Computed values

HSE predicts that CsBe2VF8 (cesium beryllium vanadium fluoride) (R-3, no. 148) has a magnitude of the largest V magnetic moment within atomic spheres of 1.56 μB.